When Be₃Ti₄N₆ [P-6m2] is calculated with r2SCAN meta-GGA, the formation energy from the elements is -1.60 eV atom⁻¹. When HfAs [R3m] (spin-orbit: if heavy) is calculated with the bands' velocities (r²SCAN, with PBEsol's spin-orbit correction), the intraband plasma energy at the r2SCAN level is 1.55 eV. We ran r2SCAN meta-GGA on VW2B6 [R-3m] and found that its volume per atom is 8.7 A^3/atom. When Hf₄CN₃ [P4/mmm] is calculated with DFT (PBEsol), the magnetic moment is 0.00 Bohr magnetons per atom.